MACE-MPA-0 (machine-learned potential) run on La2O6PtZn (#14) (remark: without LO-TO splitting) finished: highest optical phonon frequency at Γ = 569 cm-1
optB88-vdW run on Pd2S3 (#166) (remark: without LO-TO splitting) finished: highest optical phonon frequency at Γ = 293 cm-1
PET-OMat-S (machine-learned potential) run on MoSi2Ta5 (#115) (remark: without LO-TO splitting) finished: highest optical phonon frequency at Γ = 269 cm-1
PBEsol run on Al6Cu3Rh (#156) (remark: without LO-TO splitting) finished: highest optical phonon frequency at Γ = 373 cm-1
r²SCAN+D3(BJ) run on coronene (C24H12), external pressure of 2 GPa (remark: without LO-TO splitting) finished: highest optical phonon frequency at Γ = 3240 cm-1
vdW-DF3-opt2 run on Ca2HfO4 (#139) (remark: without LO-TO splitting) finished: highest optical phonon frequency at Γ = 670 cm-1
PBEsol run on As2BeGeNa2 (#156) (remark: without LO-TO splitting) finished: highest optical phonon frequency at Γ = 605 cm-1
PBEsol run on Al5Cu4Ir (#12) (remark: without LO-TO splitting) finished: highest optical phonon frequency at Γ = 378 cm-1
SevenNet-l3i5 (machine-learned potential) run on F5OZr2 (#139) (remark: without LO-TO splitting) finished: highest optical phonon frequency at Γ = 690 cm-1
PET-OMAD-S (machine-learned potential) run on Bi2GaTl (#40) (remark: without LO-TO splitting) finished: highest optical phonon frequency at Γ = 170 cm-1
PET-OMAD-S (machine-learned potential) run on Cs2PdTeO6 (P-3m1) (remark: without LO-TO splitting) finished: highest optical phonon frequency at Γ = 679 cm-1
PBEsol run on AlInS3 (#194), (10-10)-plane biaxial strain: -1% (remark: without LO-TO splitting) finished: highest optical phonon frequency at Γ = 448 cm-1